Crystal	Theory	Remark	Result
Si (111) covered by CsCl (110), coincidence cell 2	r²SCAN+rVV10 with HSE06 band edges	-	valence-band edge of CsCl above that of Si -3.11 eV; conduction-band edge of CsCl above that of Si 2.36 eV
Sb2Te3 (0001) covered by ferroelectric orthorhombic ZrO2 (100)	r²SCAN+rVV10 with HSE06 band edges	-	valence-band edge of ZrO2 above that of Sb2Te3 -3.05 eV; conduction-band edge of ZrO2 above that of Sb2Te3 2.24 eV
Ge (111) covered by Gd3BiO3 (20-1), coincidence cell 2	r²SCAN+rVV10 with HSE06 band edges	4f levels left out	valence-band edge of Gd3BiO3 above that of Ge 0.302 eV; conduction-band edge of Gd3BiO3 above that of Ge 0.252 eV
P-3m1 Pr2O2Se(0001) on P63/mmc MoTe2(0001)	r²SCAN+rVV10 with HSE06 band edges	4f levels left out	valence-band edge of Pr2O2Se above that of MoTe2 0.223 eV; conduction-band edge of Pr2O2Se above that of MoTe2 2.02 eV
La2O2Se (01-11) covered by SrZn2P2 (10-11)	r²SCAN+rVV10 with HSE06 band edges	-	valence-band edge of SrZn2P2 above that of La2O2Se 1.66 eV; conduction-band edge of SrZn2P2 above that of La2O2Se -0.155 eV
SiO2 (100) [I-42d] covered by RbYS2 (10-14)	r²SCAN+rVV10 with HSE06 band edges	-	valence-band edge of RbYS2 above that of SiO2 2.64 eV; conduction-band edge of RbYS2 above that of SiO2 -1.97 eV
Si (100) covered by AgSbF6 (110), coincidence cell 2	r²SCAN+rVV10 with HSE06 band edges	-	valence-band edge of AgSbF6 above that of Si -1.96 eV; conduction-band edge of AgSbF6 above that of Si 0.263 eV
InGaP2 (001) [zincblende (100)] covered by NaCl (100)	r²SCAN+rVV10 with HSE06 band edges	-	valence-band edge of NaCl above that of InGaP2 -3.85 eV; conduction-band edge of NaCl above that of InGaP2 1.05 eV
LaP (100) covered by InP (100)	r²SCAN+rVV10 with HSE06 band edges	-	valence-band edge of InP above that of LaP -0.171 eV; conduction-band edge of InP above that of LaP 1.14 eV
CuInSe2 (110) covered by ZrGeTe4 (010)	r²SCAN+rVV10 with HSE06 band edges	-	valence-band edge of ZrGeTe4 above that of CuInSe2 0.221 eV; conduction-band edge of ZrGeTe4 above that of CuInSe2 0.118 eV
NaCl (110) covered by BeTe (110), coincidence cell 4	r²SCAN+rVV10 with HSE06 band edges	-	valence-band edge of BeTe above that of NaCl 4.45 eV; conduction-band edge of BeTe above that of NaCl 0.147 eV
rhombohedral Al2O3 (11-23) covered by TlAlF4 (001)	r²SCAN+rVV10 with HSE06 band edges	-	valence-band edge of TlAlF4 above that of Al2O3 -1.42 eV; conduction-band edge of TlAlF4 above that of Al2O3 -4.35 eV
F-43m AlAs(110) on Fm-3m CaO(100)	r²SCAN+rVV10 with HSE06 band edges	-	valence-band edge of AlAs above that of CaO 2.36 eV; conduction-band edge of AlAs above that of CaO -0.970 eV
monoclinic BiVO4 (010) covered by rhombohedral Ga2O3 (01-12)	r²SCAN+rVV10 with HSE06 band edges	-	valence-band edge of Ga2O3 above that of BiVO4 -0.886 eV; conduction-band edge of Ga2O3 above that of BiVO4 0.609 eV
Si (111) covered by Ca3GeO (110), coincidence cell 3	r²SCAN+rVV10 with HSE06 band edges	-	valence-band edge of Ca3GeO above that of Si 0.594 eV; conduction-band edge of Ca3GeO above that of Si 0.0878 eV
NaInS2 (10-14) covered by LaGaO3 (001), coincidence cell 2	r²SCAN+rVV10 with HSE06 band edges	-	valence-band edge of LaGaO3 above that of NaInS2 -1.44 eV; conduction-band edge of LaGaO3 above that of NaInS2 1.26 eV